DFT results

InKGe2O6 (C2/c, #15), (001) face, 5.4 Å film; LDA; VBM depth below vacuum: 6.11 eV
NbMo2Se4Te2, W substituting for Mo (next to 6 Se) in a sheet, 1 in 6; HSE06 (remark: doubtful: the cells may differ in a second way, such as a distortion that only some of them made, so their differences needn't come from the stated change); vacuum work function: 5.51 eV
ZrY2N3 (I4/mmm, #139), Va(Zr)^{0} center, 30-atom cell; r2SCAN; average outward displacement of the defect's nearest neighbors: 0.257 Å; largest host-atom relaxation distance: 0.287 Å
CuNi4Y2As3 (P-4m2, #115), Va(As)^{0} center (4-fold site), 30-atom cell, from the pure elements; HSE06 (remark: doubtful: it includes the strain energy of another functional's geometry); E_form: 3.84 eV
In2AuPd8 (Immm, #71); MGGAC; electronic DOS in a window of about ±0.4 eV centered on the Fermi energy: 0.534 states/eV per atom
SbSe2, S substituting for Se (3-fold site) in a sheet, 1 in 48; mBEEF; electron affinity (EA): 4.07 eV
barium zinc oxysulfide (P3m1, #156), N(O) center, 1 in 9; vdW-DF-C09; cell spin magnetic moment: 1 Bohr magnetons; maximum site-projected spin moment: 0.698 Bohr magnetons
Ta2ScK3O9 (P-3m1, #164), Va(O)^{0} center (next to 1 Sc and 1 Ta), 30-atom cell; HSE06; electronic DOS in a window of about ±0.4 eV centered on the Fermi energy: 0.300 states/eV per atom
Sc2NO (C2/c, #15), (010) face, 12.5 Å film; SevenNet-l3i5 (machine-learned potential); γ_surf: 1.55 J m-2
Nb2Co2GaBi (I-42d), neutral Co vacancy, 24-atom cell, from the pure elements; r2SCAN; E_form: 2.42 eV
barium metatantalate (P-31m, #162); MACE-MPA-0 (machine-learned potential); compression modulus: 87 GPa
Mg5ZnGeO8 (Immm); PBEsol; compression modulus: 148 GPa
D019 Ir3Mo; r²SCAN+SOC; electronic DOS in a window of about ±0.4 eV centered on the Fermi energy: 0.620 states/eV per atom
ZnCo2Sc2 (Immm, #71); PBEsol; compression modulus: 124 GPa
Ga2MnMo3C2 (P3m1, #156); SOGGA (remark: doubtful: it includes the strain energy of another functional's geometry); formation energy per atom: -0.20 eV per atom
Cu2Au5 (C2/c, #15), (110) face, 8.9 Å film; r2SCAN; vacuum work function: 4.98 eV